formula & symmetry & case & theory & remark & result \\
\hline
gaseous FeCpCl⁻ & - & quartet, anion of: chloro(cyclopentadienyl)iron & ωB97X-D3(BJ) & - & shortest Fe-C distance (center to ligand) 2.220 Å; longest Fe-C distance (center to ligand) 2.394 Å; Fe-Cl distance 2.229 Å; Cl-Fe-Cp angle 175 degrees \\
amorphous In-Zn-O with In:Zn = 1:1 & - & Zn atom (bonded to 4 O at 1.91 to 2.03 Å), defect-free quenched configuration #2 & LAK on r²SCAN geometries & such values missed their lab check; a learned potential made the glass & quadrupole coupling C_Q of ⁶⁷Zn -13.5 MHz \\
Al3Nb & I4/mmm & Ru on Nb's site, D022 structure & RPBE + defect scattering theory & not checked against measurements; only the initial slope, as a whole at.% may add far less & residual resistivity in the dilute limit (averaged over directions) 116 μΩ cm per at.% \\
gaseous SrO⁻ & - & doublet, anion of: strontium monoxide & ωB97X-D3(BJ) & - & zero-point energy 0.038 eV; harmonic wavenumber 620 cm-1 \\
aqueous HF + HCl etch step that breaks the Ge-Si bond of the SiGe model cluster GeH2(SiH3)-SiH3 & - & 3 further explicit waters, etchant at 1 mol/L, its parts already together, an alternative to the lowest path found, dissociative path & PBE0-D3(BJ)/SMD//B3LYP-D4 & this method missed its lab check; rough, as a constrained structure stands in for a saddle; ωB97M-V's barriers for Ge and SiGe are far above those from measured etch rates & Gibbs energy barrier at 25 °C (largest rise from the reactants or any minimum reached first) 168.8 kJ/mol \\
SiGe (space group F-43m) doped with 7.3×10²⁰ cm⁻³ Al occupying 3.12% of the Si sublattice & - & ordered alloy, neutral dopants in a periodic supercell, undoped r2SCAN lattice parameters, without SOC & LAK on r²SCAN geometries & not checked against measurements & band velocity relative to the undoped band's (corrected for the array's band folding, at the Fermi surface) 0.98; spectral weight kept by the unfolded band (at the Fermi surface) 91 %; share of the band on Al (at the Fermi surface) 2.9 %; share of the band on the replaced atom before doping (at the Fermi surface) 1.3 % \\
amorphous phase of In-Ga-Zn-O with 2:1:2 cation stoichiometry & - & O atom (bonded to 2 In, 1 Ga and 1 Zn; 3.92 Å from the defect) at an O vacancy (charge 0; the missing O was bonded to 3 In and 1 Ga; nearest metals Ga at 1.8 Å, In at 2.0 Å, In at 2.4 Å, In at 2.5 Å and Ga at 3.5 Å) & r2SCAN meta-GGA & not checked against measurements; a learned potential made the glass; with the core hole its sign may differ & initial-state O 1s binding-energy shift (relative to its element's mean in the defect-free film) 0.59 eV; initial-state O 1s binding-energy shift (relative to the same atom without the defect) 0.14 eV \\
Al/Rh-terminated RhAl(110) with one Rh atom 0.2 Å below the surface replaced by N & - & relaxed N position: off-site & RPBE on rescaled rev-vdW-DF2 geometries & the same calculation in rev-vdW-DF2 missed its lab check on pure metals; metastable, as the impurity lies lower away from the site & substitution energy (N taken from gaseous NH3 minus 3/2 H2, Rh returned to solid Rh) 3.41 eV; segregation energy (from the like site 4.3 Å deep, negative if this site is favored) -1.04 eV \\
nickel at the (11-22)[1-100] symmetric tilt grain boundary in hcp ruthenium & - & Γ = 1/0.95 atoms/nm² & r2SCAN meta-GGA & not checked against measurements; the host has moments that may be an artifact & free-surface segregation energy from a substitutional site in bulk Ru (negative if bound) (solute at its most stable site on either fracture surface) -0.73 eV \\
substitutional B impurity at a lattice site 2.2 Å beneath the (110) surface of W & - & relaxed B position: off-site & RPBE on rescaled rev-vdW-DF2 geometries & the same calculation in rev-vdW-DF2 missed its lab check on pure metals & substitution energy (B taken from gaseous BH3 minus 3/2 H2, W returned to solid W) 1.66 eV; segregation energy (from the like site 4.4 Å deep, negative if this site is favored) -0.06 eV \\
wurtzite-structure AlN containing 25 at.% magnesium and 12.5 at.% tantalum relative to total cations & - & (0001) film, -1% biaxial strain, one Al30Mg12Ta6N48 SQS, single-domain & DFT-LDA & not checked against measurements & elastic constant C11 310 GPa; elastic constant C12 143 GPa; elastic constant C13 118 GPa; elastic constant C33 245 GPa; elastic constant C44 84 GPa \\
one Sr adatom on unsupported graphene with a four-atom hole (a C and its three first neighbours) whose 6 dangling bonds are each passivated by one H & - & at the saddle point for penetration through the sheet & r²SCAN+rVV10 & - & deformation energy of the sheet 1.21 eV \\
isolated slab with 8 metal-atom layers built from bulk antipolar Pbca Hf0.5Zr0.5O2 in the (001) orientation & - & orientation given in the axes of a 10.0 × 5.2 × 5.1 Å cell, Hf planes alternating with Zr planes, both faces clean & LDA on r²SCAN+rVV10 geometries & not checked against measurements & surface energy (mean of both faces) 2.02 J/m²; energy relative to the bulk monoclinic (P21/c) phase 441.4 meV per cation; energy of the crystal that it was cut from relative to the bulk monoclinic (P21/c) phase 27.2 meV per cation; magnitude of the difference between its faces' vacuum levels 0.00 eV \\
H-transfer step from adsorbed CH2OH to the Co(0001) surface, CH2OH* → HCHO* + H* & - & - & RPBE//rev-vdW-DF2 & - & activation barrier from the adsorbed reactant 0.72 eV \\
disordered RuO2 layer on Ru(0001), with 3.8 OH per nm² (a model of ruthenium's native oxide) & - & reaction Ru(tmm)(CO)3 → Ru(tmm)(CO)2* + CO (Ru(tmm)(CO)3 = tricarbonyl(trimethylenemethane)ruthenium) at a full inhibitor layer of aniline (bound by aniline + OH* → C6H6N* + H2O; 3.8 per nm²), less one molecule per cell,, 1.57 nm² cell & r²SCAN+rVV10 & not checked against measurements; one patch of a glass that a learned potential made & reaction energy (from the separated reactants to the separated products) 0.48 eV \\
hydroxyl-terminated α-Al2O3(0001) at a bridging OH coverage of 15.3 nm⁻² & - & Al atom (in C2H6AlO3; bonded to O and C, and to 3 O of the surface) of the adsorbed product of the step O-AlMe2* + O3 → O-AlMe(OOOMe)* (earlier: AlMe3 monomer binds at O-H and loses Me as CH4), areal coverage of 0.73 per square nanometer & HSE06 ΔSCF on r²SCAN+rVV10 geometries & not checked against measurements; the product may have lower forms & core-level Al 2p3/2 binding-energy shift (relative to Al bonded to 3 C in gaseous AlMe3) -1.92 eV \\
bare (-111) surface of monoclinic ZrO2 & - & C atom (bonded to 2 H, O and C) of intact adsorbed EtOH, areal coverage of 0.75 per square nanometer & r²SCAN ΔSCF on r²SCAN+rVV10 geometries & its lab check passed, but had no case like this & core-level C 1s binding energy (from the vacuum level of the adsorbate-free surface, calibrated to one measured line) 291.82 eV \\
cubic zinc-blende GaN with 4.17% of the cations substituted by La & - & cell and ions relaxed to zero stress, single Ga46La2N48 SQS cell & r2SCAN meta-GGA & the same calculation in HSE06 missed its lab check & calculated band gap (counting any defect levels) 2.09 eV \\
amorphous InGaZnO4 of low density (5.24 g/cm³) & - & In atom (with a share of the trapped electrons; neighbours O at 2.06, 2.10, 2.24 and 2.60 Å; nearest metal In at 2.78 Å; 4.71 Å from the defect) at interstitial H (charge -1; as a hydroxyl; nearest metals Zn at 2.3 Å, Zn at 2.6 Å, In at 2.9 Å, In at 3.0 Å and In at 3.3 Å) & HSE06 on r²SCAN geometries & such values missed their lab check, which had only other elements; a learned potential made the glass; metals trap two of the electrons, and in HSE06 such forms are almost never as stable as charge +1; the sign means little, as η is near 1 & quadrupole coupling C_Q of ¹¹⁵In -244 MHz; field-gradient asymmetry η 0.92 \\
GaP & F-43m & interstitial Na at the intrinsic stacking fault on (111), charge +1, relative to its lowest site in the bulk on the polar fault's lower-energy side & r²SCAN (VASP) & not checked against measurements; uncertain by about 0.005 eV from the potential step across the fault & site energy (1.5 Å from the fault's middle towards the cation face, beside 3 P and 3 Ga) -0.548 eV; site energy (4.4 Å from the fault's middle towards the cation face, beside 4 Ga and 6 P) -0.013 eV; site energy (4.4 Å from the fault's middle towards the anion face, beside 4 P) 0.139 eV; site energy (5.1 Å from the fault's middle towards the anion face, beside 4 Ga and 6 P) -0.009 eV; site energy (5.2 Å from the fault's middle towards the cation face, beside 4 P) 0.145 eV; site energy (10.7 Å from the fault's middle towards the anion face, beside 4 P) 0.152 eV \\
an isolated pair of neutral As and Pt atoms & - & lowest electronic state found, head-on collision, by centre-of-mass energy & scalar-relativistic LDA & not checked against measurements; lacks spin-orbit coupling, which matters here & distance of closest approach (at 1 eV) 1.681 Å; distance of closest approach (at 3 eV) 1.638 Å; distance of closest approach (at 10 eV) 1.530 Å; distance of closest approach (at 30 eV) 1.368 Å; distance of closest approach (at 100 eV) 1.142 Å \\
S-covered Ir(111) at a coverage of 15.7 S atoms/nm², starting from the clean surface & - & simulation cell with a 0.76 nm² cross-section parallel to the surface & r²SCAN+rVV10 & a rebuilt layer, which a real surface needn't reach; from a provisional projection & mean ICOHP of the intact back bonds to Ir before the modification (surface Ir bonded to 1 S of the added atoms) -1.44 eV; mean ICOHP of the intact back bonds to Ir after the modification (surface Ir bonded to 1 S of the added atoms) -1.47 eV \\
amorphous Si3N4 with 4.3 NH2 and 4.3 NH per 100 Å² of surface & - & reaction N-H* + MoCl5 → N-MoCl4* + HCl at a full inhibitor layer of pivalic acid (bound by tBuCOOH + NH2* → C5H9O2* + NH3; 3.4 per nm²), less one molecule per cell,, cell footprint 1.16 nm² & HSE06-D3(BJ)//r²SCAN+rVV10 & not checked against measurements; its edge-sharing tetrahedra may be unusually reactive; one patch of a glass that a learned potential made; the slab has a lower form & reaction energy (from the separated reactants to the separated products) -0.17 eV \\
reaction 3 Mo(CO)6(g) + SiH4(g) → Mo3Si(s) + 18 CO(g) + 2 H2(g) & - & - & optB88-vdW//rev-vdW-DF2 & this method missed its lab check, putting depositions too far uphill & electronic reaction energy 14.00 eV; reaction free energy with each gas at 1 bar (200 °C) 2.23 eV; reaction free energy with each gas at 1 bar (300 °C) -0.01 eV; reaction free energy with each gas at 1 bar (400 °C) -2.21 eV \\
SiO2 on (1-100) 4H-SiC & - & mean line of the regular Si atoms inside the amorphous SiO2 in a stack & PBEsol ΔSCF on HSE06 geometries & one small model of the interface; the frozen core made Si's shifts 12% too large in test molecules; includes this model's interface dipole & core-level Si 2p binding-energy shift (relative to the mean line inside the 4H-SiC) 2.49 eV \\
cluster of 6 Co atoms on Si(111) with each top Si atom bonded to one CH3 & - & minimum-energy configuration found, non-reacted with the surface & rev-vdW-DF2 & the same calculation in r2SCAN+rVV10 missed its lab check; an atom lies within the surface; includes the cost of raising sunken adatoms to the surface; a larger cell may hold a lower, longer shape; rests on an intact structure that is metastable against reacting with the surface & binding energy per atom against isolated adatoms (positive if bound) -0.72 eV \\
amorphous phase of In-Ga-Zn-O with 5:1:6 cation stoichiometry & - & O atom (bonded to 1 In and 3 Zn; 3.26 Å from the defect) at an O vacancy holding one H (charge -1; as H on metal; the missing O was bonded to 1 In, 1 Ga and 1 Zn; nearest metals In at 1.7 Å, In at 2.0 Å, In at 2.3 Å, Zn at 2.3 Å and Zn at 3.7 Å) & r2SCAN meta-GGA & such values missed their lab check; a learned potential made the glass; the structure isn't a minimum in HSE06; metals trap two of the electrons, and in HSE06 such forms are almost never as stable as charge +1 & quadrupole coupling C_Q of ¹⁷O 2.24 MHz; field-gradient asymmetry η 0.18 \\
bare (110) face of RuAl & - & C atom (bonded to 3 H and Si; one of 6 alike) of intact adsorbed SiMe3(NHSiMe3), areal coverage of 1.00 per square nanometer & r²SCAN+rVV10 & at best metastable, as a reacted form is lower & bond length C-H 1.09 Å; bond length C-Si 1.87 Å; height above the adsorbate-free surface's top heavy atom 5.8 Å \\
amorphous phase of In-Ga-Zn-O with 3:1:2 cation stoichiometry & - & In atom (bonded to 7 O at 2.10 to 2.64 Å), defect-free quenched configuration #7 & r2SCAN meta-GGA & such values missed their lab check, which had only other elements; a learned potential made the glass & quadrupole coupling C_Q of ¹¹⁵In 269 MHz; field-gradient asymmetry η 0.86 \\
Al2Y intermetallic & Fd-3m & vacancies created by randomly removing Y atoms, c = 5.9/100 per lattice site, or 18% relative to Y sites only, static ions, directional average & r²SCAN + Kubo-Greenwood on PBEsol geometries & not checked against measurements & residual resistivity 104 μΩ cm; residual resistivity per defect concentration 18 μΩ cm per % of sites \\
clean Cu(111) surface & - & C atom (in CCl2; bonded to 2 Cl) of reacted CCl4 (split into CCl2 (on Cu) and 2 × Cl (on Cu)), areal coverage of 1.14 per square nanometer & PBEsol ΔSCF on r²SCAN+rVV10 geometries & its lab check passed, but had no case like this; other products may be lower & core-level C 1s binding energy (from the Fermi level, calibrated to one measured line) 284.38 eV \\
amorphous SiO2 with 4.1 OH per nm² & - & band of the antisymmetric C-H stretch of CH3 bonded to Si (4 modes per cell) at the reacting site before the step O-H* + O-SiMe2(NMe2)* → (O)2SiMe2* + HNMe2 (earlier: SiMe2(NMe2)2 binds at O-H and loses NMe2 as HNMe2), 1.5 nm² cell & r²SCAN+rVV10 & not checked against measurements; one small patch, and a learned potential made the glass & infrared intensity (per cell, field normal to the surface) 12 km/mol \\